DFT results

## Nb on W's site beside P on Se's site in free-standing monolayer 2H-WSe2
r²SCAN+rVV10 results
remark: depends on the cell's size; not checked against measurements
pairing energy for neutral defects (> 0 is attractive): -0.05 eV